formula; space group; theory; result; experimental value
NaInO2; R-3m, No. 166; r2SCAN; "density 5.70 g/cm³; energy above competing phases -171 meV/atom; cohesive energy 4.17 eV/atom"; -
BaRuGa3; Pm-3m; r2SCAN; "density 6.58 g/cm³; energy above competing phases -52 meV/atom; cohesive energy 3.90 eV/atom; states at Fermi level 0.56 per eV per atom"; -
Cs3Ti8O16; Cm; r2SCAN; "density 3.91 g/cm³; energy above competing phases 27 meV/atom; cohesive energy 6.21 eV/atom"; -
Ag3VO4; P-43n, No. 218; r2SCAN+U; "density 6.41 g/cm³; energy above competing phases 32 meV/atom"; -
FeSiN2; Pna21, No. 33; r2SCAN; "density 4.49 g/cm³; energy above competing phases 75 meV/atom; cohesive energy 5.45 eV/atom"; -
Co2O3; I41/amd, No. 141; r2SCAN+U; "density 5.62 g/cm³; energy above competing phases 81 meV/atom"; Co2O3 (phase not stated): density 5.18 g/cm³ (given as specific gravity)
TlTaF6; Ia-3, No. 206; r2SCAN; "density 5.75 g/cm³; energy above competing phases 8 meV/atom; cohesive energy 5.11 eV/atom"; -
NaSiO(OH)3; P-31c, No. 163; r2SCAN+rVV10; "density 2.29 g/cm³; energy above competing phases 27 meV/atom; cohesive energy 4.60 eV/atom"; -
FeB3; Pmm2, No. 25; r2SCAN; "density 5.07 g/cm³; energy above competing phases 64 meV/atom; cohesive energy 5.88 eV/atom; states at Fermi level 0.16 per eV per atom"; -
Ta12Ag6N5; C2/m, No. 12; PBEsol; "density 14.27 g/cm³; energy above competing phases 115 meV/atom; states at Fermi level 0.41 per eV per atom"; -
MgO; P63/mmc, No. 194; r2SCAN; "density 3.57 g/cm³; energy above competing phases 81 meV/atom; cohesive energy 5.17 eV/atom"; "MgO (cubic, Fm-3m): cohesive energy 5.17 eV per atom (atomization enthalpy at 298 K, thermochemical cycle); MgO (magnesia, Fm-3m): density 3.58 g/cm³"
Ni2Si4O11; P1; r2SCAN+U; "density 3.01 g/cm³; energy above competing phases 128 meV/atom"; -
IrPd2Sb3; Pnma, No. 62; r2SCAN; "density 10.51 g/cm³; energy above competing phases 61 meV/atom; cohesive energy 4.21 eV/atom; states at Fermi level 0.45 per eV per atom"; -
Hf3Sn2N2; P-3m1, No. 164; r2SCAN; "density 10.84 g/cm³; cohesive energy 6.06 eV/atom; states at Fermi level 0.709 per eV per atom"; -
Pb21CoV6O28(PO4)7; R3, No. 146; r2SCAN+rVV10; "density 7.54 g/cm³; energy above competing phases 27 meV/atom; cohesive energy 5.12 eV/atom"; -
Cr2GeN; Cmcm, No. 63; r2SCAN; "density 6.75 g/cm³; energy above competing phases 84 meV/atom; cohesive energy 4.26 eV/atom; states at Fermi level 0.69 per eV per atom"; -
KHf2Au3Ga3; P-6m2; r2SCAN; "density 10.40 g/cm³; energy above competing phases 24 meV/atom; cohesive energy 4.09 eV/atom; states at Fermi level 0.50 per eV per atom"; -
Cs2Mg25H52; C2/m; r2SCAN+rVV10; "density 1.78 g/cm³; energy above competing phases 17 meV/atom; cohesive energy 2.40 eV/atom"; -
BaO; P4/nmm; r2SCAN; "density 6.21 g/cm³; energy above competing phases 110 meV/atom; cohesive energy 5.09 eV/atom"; "BaO (Fm-3m): cohesive energy 235 kcal/mol (six-coordinate structure); BaO (rock salt, Fm-3m): density 5.992 g/cm³ (298 K, X-ray density)"
La2NiZn2; Cmcm, No. 63; PBEsol; "density 7.10 g/cm³; energy above competing phases 50 meV/atom; states at Fermi level 0.92 per eV per atom"; -
LiBaTeF; P4/nmm; r2SCAN; "density 4.87 g/cm³; energy above competing phases 55 meV/atom; cohesive energy 4.28 eV/atom"; -
Hf23N24; R-3m; r2SCAN+rVV10; "density 13.40 g/cm³; energy above competing phases 34 meV/atom; cohesive energy 7.69 eV/atom; states at Fermi level 0.10 per eV per atom"; -
NaZr2N3; Immm; r2SCAN; "density 5.57 g/cm³; energy above competing phases 32 meV/atom; cohesive energy 6.03 eV/atom"; -
HgBe3Se4; I-42m; r2SCAN+rVV10; "density 5.75 g/cm³; energy above competing phases 54 meV/atom; cohesive energy 3.61 eV/atom"; -